Computed values

Compound	Space group	System	Theory	Remark	Result
the aqueous cleavage of the Si-Si bond of SiHF2-SiH3 (a cluster model of silicon) by F⁻	-	3 further explicit waters, etchant at 1 mol/L, associative path	LC-ωPBE-D3(BJ)/SMD//B3LYP-D4	this method missed its lab check	ΔG‡ at 25 °C (maximum rise in G from the reactants or any prior minimum) 83.6 kJ/mol; per-bond log10 TST rate (rate in s⁻¹) for 1 M etchant at T = 25 °C -1.8
gas-phase dissociation SnMeEt → SnEt + CH3	-	-	PBE0-D3(BJ)//ωB97X-D3(BJ)	not checked against measurements	bond dissociation energy at 0 K 2.31 eV
HfZrO4	Pc, no. 7	silicon incorporated on the hafnium sublattice, polar orthorhombic phase, Hf and Zr in alternate (001) planes, charge 0, atom: O with 2 Zr at 2.04 to 2.17 Å and 1 Hf at 2.07 Å, 2.4 Å from the defect	HSE06 ΔSCF on r²SCAN geometries	such values missed their lab check	oxygen 1s core-electron binding energy minus its value at the same site in the defect-free lattice -0.83 eV; O 1s XPS chemical shift vs. the mean of all oxygen sites in the defect-free crystal -0.59 eV
gaseous Y(NH2)3	-	name: triamidoyttrium	ωB97M-V//ωB97X-D3(BJ)	-	Y 5s character of the excess-electron orbital in the relaxed anion 42 %; Y 4d character of the excess-electron orbital in the relaxed anion 15 %; contribution from outside the free atoms' occupied shells to the extra electron's orbital in the optimised anion 39 %; rms radius of the anion orbital holding the extra electron after geometry relaxation 3.2 Å
the aqueous reaction NH3 + Ge(OH)2(SiH3)2 → Ge(OH)2(NH2)(SiH3) + SiH4	-	undissociated molecules at 1 mol/L in pure water, no explicit solvent	DLPNO-CCSD(T)/CBS//B3LYP-D4 plus ωB97M-V/SMD solvation	checked against only a few measurements	free energy of reaction ΔGr (T = 25 °C) -10.9 kJ/mol
HfN	Fm-3m	Co on Hf's site, rich limits set by the pure elements or spontaneous vacancies, ignoring other compounds	RPBE on r²SCAN geometries	not checked against measurements	heat of solution of bulk cobalt at the Hf-rich limit 2.64 eV; heat of solution of bulk cobalt at the N-rich limit 1.87 eV
amorphous mixed oxide of indium, gallium and zinc in the atomic proportions 3:1:2	-	Zn atom (bonded to 5 O; 3.46 Å from the defect) at an O vacancy holding one H (charge +1; as H on metal; the missing O was bonded to 3 In; nearest metals In at 2.1 Å, In at 2.2 Å, In at 2.6 Å, Zn at 3.3 Å and Zn at 3.5 Å)	HSE06 on r²SCAN geometries	such values missed their lab check; a learned potential made the glass	zinc-67 quadrupolar coupling C_Q 6.5 MHz
B-Ta2O5	-	bromine incorporated on the oxygen sublattice, 4e Wyckoff site, 2 Ta neighbours, mean distance 1.91 Å	r2SCAN meta-GGA	this charge state isn't settled	d_min(Br–Ta), q = 0 2.49 Å; displacement of Br from the lattice site in charge state 0 0.65 Å
non-crystalline Al2O3 with 7.2 surface OH groups per square nanometer	-	reaction O-H* + PH3 → O-PH2* + H2, 1.11 nm² of surface per supercell	HSE06-D3(BJ)//r²SCAN+rVV10	r2SCAN+rVV10 missed its lab check on barriers; one patch of a glass that a learned potential made; other bonds change too; the slab has a lower form	ΔETS (vs. separated reactants) 1.87 eV
gaseous ScCl2(hmds)	-	hmds: bis(trimethylsilyl)amido	PBE0-D3(BJ)	-	dipole moment of the molecule, μ 4.19 D; HOMO level -7.42 eV; calculated E_LUMO − E_HOMO 6.08 eV; zero-point vibrational energy 604.7 kJ/mol; S⦵(298 K) 617 J/(mol K); harmonic frequency of the strongest IR band 1112 cm^-1
surface reaction cyclo[CH(SiI3)CHCHCHCH](ads) → Cp(ads) + SiI3(ads) on Si-terminated TiSi(210) (b < c < a setting)	-	-	r²SCAN+rVV10//rev-vdW-DF2	the same calculation in rev-vdW-DF2 missed its lab check; close to its periodic image, so may depend on the cell's size	forward activation barrier from the adsorbed reactant 0.68 eV; transition-state level on the energy profile, with the gas-phase reactant as zero -1.38 eV
hydrogenated amorphous silicon carbide (a-SiC:H, 42 at.% H, Si40C44H60 cell)	-	reaction Si-C + HF → Si-F + H-C of one molecule with one Si-C bond, at a representative 1.89 Å Si–C bond, with the attacked Si coordinated by 4 C, and the leaving C by 2 H and 2 Si at 105°, 107° and 115° to that bond	r²SCAN+rVV10	not checked against measurements; the glass is a bond-switching model	reactant complex energy with respect to the isolated molecule and the empty glass -0.34 eV
a-MoO3 surface (4.1 OH nm⁻²) representing the native oxide of molybdenum	-	reaction Ru(tmm)(CO)3 → Ru(tmm)(CO)2* + CO (Ru(tmm)(CO)3 = tricarbonyl(trimethylenemethane)ruthenium) at a full inhibitor layer of acetic acid (bound by AcOH + OH* → C2H3O2* + H2O; 4.1 per nm²), less one molecule per cell,, 1.46 nm² of surface per supercell	HSE06-D3(BJ)//r²SCAN+rVV10	not checked against measurements; a structure isn't fully relaxed; from a constrained structure, not a true saddle; one patch of a glass that a learned potential made; the reference layer relaxed to a lower form	ΔETS (vs. separated reactants) 1.23 eV; Ea from the adsorbed state 1.81 eV; change in transition-state energy on inhibition, inhibited minus uninhibited, most favourable site on each surface -0.09 eV
reaction Ti(N(CH3)2)* → Ti(CH3NCH2)* + H* on Al-terminated Al3Ti(110)	-	-	optB88-vdW//rev-vdW-DF2	this method puts whole depositions too far uphill; the program warned about an electronic state	ΔE_rxn (species adsorbed separately) 0.09 eV
monoclinic HfO2	P21/c, no. 14	complex of fluorine incorporated on the oxygen sublattice and an interstitial hydrogen atom, charge +1, spin 1/2, on the O site with 3 Hf at a mean 2.08 Å, about C1 symmetry, nucleus: Hf with 7 O at 2.10 to 2.23 Å and 1 H at 2.34 Å, with the most spin	PBEsol on HSE06 geometries	this charge is never the stable one	∫(ρ↑ − ρ↓) dV over the atom's Voronoi cell 0.234 electrons
HBr/m-ZrO2(-111) at a coverage of 0.8 HBr per nm², starting from the clean surface	-	periodic surface cell, 1.33 nm² in area	r²SCAN+rVV10	from a provisional projection	mean ICOHP for H-O pairs where the added H binds to 1 O -9.22 eV; mean ICOBI per H–O bond, added H with 1 O neighbours 0.78
amorphous InGaZnO4 with a low mass density of 5.53 g cm⁻³	-	Zn atom (bonded to 4 O; to 5 O without the defect; 3.41 Å from the defect) at interstitial H (charge -1; as a hydroxyl; nearest metals Zn at 2.4 Å, Ga at 2.4 Å, Ga at 2.5 Å, Ga at 2.6 Å and In at 2.7 Å)	LAK on r²SCAN geometries	such values missed their lab check; a learned potential made the glass; metals trap two of the electrons, and in HSE06 such forms are almost never as stable as charge +1; includes a lasting rearrangement of the glass	zinc-67 quadrupolar coupling C_Q -18.8 MHz
bond scission of adsorbed SiHI3 that gives SiHI2* and I* on copper (111)	-	-	rev-vdW-DF2	this method missed its lab check; it probably has a faster way to split; a reactant or product has no intact minimum	forward activation barrier from the adsorbed reactant 0.02 eV; transition-state level on the energy profile, with the gas-phase reactant as zero -0.85 eV
β-Si3N4	-	niobium incorporated on the silicon sublattice, defect charge of +1	GGA-PBEsol	its small supercell probably lowers the symmetry	interatomic separation r(Nb-N) for the 2 N atoms closest to Nb 1.91 Å; k_stretch(Nb–N) for the 2 nearest N atoms 21.4 eV/Å²; d(Nb–N) for the 3rd nearest N atom 1.91 Å; Nb–N stretching force constant for the 3rd nearest N atom 20.2 eV/Å²; distance between Nb and its 4th closest N neighbour 1.93 Å; Nb–N stretching force constant for the 4th nearest N atom 18.7 eV/Å²
exit-channel complex of the protolysis IrF6(g) + HCOOH(g) → Ir(HCOO)F5(g) + HF(g)	-	spin multiplicity 4	r²SCAN-D4//ωB97X-D3(BJ)	not checked against measurements; strong spin-orbit coupling is left out	enthalpy relative to the separated reactants at 298 K 34.8 kJ/mol
interstitial H in amorphous In2O3	-	180-atom sample no. 1	HSE06 hybrid DFT	a learned potential made the glass; the activation energy is too high, to judge by measurements	percolation threshold energy for long-range hopping above the most stable site, charge state +1 1.19 eV
Zr2PdH2	I4/mmm, no. 139	r2SCAN-optimized geometry	PBEsol + Boltzmann transport with a constant mean free path	the same calculation in r2SCAN missed its lab check	effective carrier density derived from the magnitude of the averaged Hall coefficient at 295 K 7.62 ×10²² cm⁻³; Hall mobility at 295 K normalized to a 1 nm mean free path 0.888 cm²/Vs
α-AlF3(01-12) with an added AlF3 monomer	-	reaction Al* + 3 F* + SiI4(g) → AlF2I(g) + SiFI3(g) at the added Al atom (originally bonded to 5 F), periodic surface cell, 1.92 nm² in area	HSE06-D3(BJ)//r²SCAN+rVV10	r2SCAN+rVV10 missed its lab check on which materials etch	ΔE_rxn per atom removed (overall reaction) 3.03 eV
gaseous Ir(acac)(C2H4)⁺	-	doublet, cation of: (acetylacetonato)(ethylene)iridium	ωB97X-D3(BJ)	-	Hirshfeld charge of the iridium atom 0.58 e; sum of Hirshfeld atomic charges over the acetylacetonate ligand 0.22 e; Hirshfeld charge on the C2H4 ligand 0.20 e; Hirshfeld Nα − Nβ for the Ir atom 0.95; Hirshfeld spin population on the acetylacetonato ligand 0.02; Hirshfeld spin population on the ethylene ligand 0.03
Ruddlesden-Popper phase Sr3Ti2O7	-	(001) film clamped to the lattice of SrVO3, space group Ccce, the ideal Ruddlesden-Popper cell's axes a ≤ b, single domain at 0 K and fixed strain	r²SCAN+rVV10 with PBEsol's Born charges and ε∞	this method missed its lab check	effective dielectric constant perpendicular to the film plane over a ±1 MV/cm field range 34.2; P(1 MV/cm) − P(0) along the film normal 2.94 μC/cm2; ESD (1 MV/cm, field normal to film) 1.47 J/cm³
dissociation of SiI3N(C(CH3)(NCH3))(CH3)* into SiI2N(C(CH3)(NCH3))(CH3)* and I* on Si-terminated CoSi2(111)	-	-	harmonic transition-state theory on rev-vdW-DF2	this method missed its lab check on barriers; a lower, chelated state may have been missed	log10 of the forward rate constant in s⁻¹ at 200 °C 10.6; log10 of the forward rate constant in s⁻¹ at 300 °C 11.0; log10 of the forward rate constant in s⁻¹ at 400 °C 11.3
gas-phase dissociative ionization e⁻ + TaCl(NMe2) → TaCl + NMe2⁺ + 2 e⁻	-	-	B2GP-PLYP-D3(BJ)//ωB97X-D3(BJ)	not checked against measurements; a ground state's spin is unsure; spin-contaminated; the ion is taken intact, though it has a lower isomer	thermodynamic threshold energy at 0 K 13.21 eV
hcp-Ru STGB (10-11)[1-210] with Mg solute	-	Ru substitutional site, 2.3 Å off the boundary plane, 1 solute/0.66 nm²	r2SCAN meta-GGA	this method missed its lab check	energy of the segregated solute minus that of the solute on a substitutional site in bulk Ru -0.28 eV
amorphous In-Ga-Zn oxide (In:Ga:Zn = 1:1:4)	-	Zn atom (neighbours O at 1.97, 1.99, 2.00 and 2.02 Å; nearest metal Zn at 2.80 Å; 4.6 Å from the defect) at an O vacancy (charge +1; the missing O was bonded to 1 Ga and 2 Zn; nearest metals Ga at 1.7 Å, Zn at 1.9 Å, Zn at 2.8 Å, Ga at 3.3 Å and Zn at 3.4 Å)	HSE06 on r²SCAN geometries	not checked against measurements; a learned potential made the glass; the isotropic part lacks core polarization; this form is never the stable one in HSE06	a_iso(⁶⁷Zn) 5.2 MHz; ⁶⁷Zn hyperfine principal value (smallest in magnitude) 4.8 MHz; intermediate-magnitude principal component of the zinc-67 hyperfine interaction 4.9 MHz; principal value of A(⁶⁷Zn) with the largest magnitude 5.8 MHz
rutile TiO2 with 1 Be for Ti and 2 Ta for Ti in 8 formula units	-	lowest arrangement found, stress-free, space group Cm	r²SCAN+rVV10	not checked against measurements; the rutile cell is partly reconstructed	greatest distance of any O atom from its ideal site 0.28 Å
bare TiN(100)	-	reaction MoF6 → MoF6* (between the inhibitors) at a full inhibitor layer of butanethiol (bound by BuSH → C4H9S* + ½ H2; 5.6 per nm²), less one molecule per cell,, 1.78 nm² cell	r²SCAN+rVV10	not checked against measurements; the adsorbed precursor is ionized, so this holds only at about one per cell; the inhibitors move aside, over an unknown barrier; the reference layer relaxed to a lower form; the top may be a constrained point on the way into the layer	Ea from the adsorbed state 0.13 eV
3C-SiC:Sn (F-43m, [Sn] = 1.5×10²¹ cm⁻³, 3.12% of C sites)	-	periodically doped with neutral impurities, r2SCAN cell parameters from before doping, excluding SOC	TASK on r²SCAN geometries	not checked against measurements; the valence band edge is ill-defined	change in energy with doping of the lowest level arising from valence band edge splitting -0.338 eV; SW of the lowest VBM sublevel 70 %; doping-induced shift of the second-lowest VBM-derived level 1.113 eV; spectral weight of the second-lowest sublevel of the split valence band edge 25 %